First-principles data

Compound & Space group & Theory & Calculated abs(E$_{g}$,opt − 2.1 eV) [eV] \\
\hline
InLuN$_{2}$ & R-3m & derived from G0W0 with the Wannier-Mott model (from r2SCAN) & 0.31 \\